Computed values

compound & space group & system & method & remark & work function φ [eV] \\
\hline
MgAl & P2/m & (001) surface plane, film thickness 7.6 Å & GGA-PBEsol & - & 3.73 \\
MnFeCo2 & P4mm & (110) surface, 6.9 Å film & r²SCAN & doubtful & 4.47 \\
KSb & P21/c & (010) surface, 17.7 Å film & PBE+D3 & - & 3.17 \\
RuNiGeSi & P2$_1$ & (100) surface plane, film thickness 4.7 Å & r²SCAN & - & 4.40 \\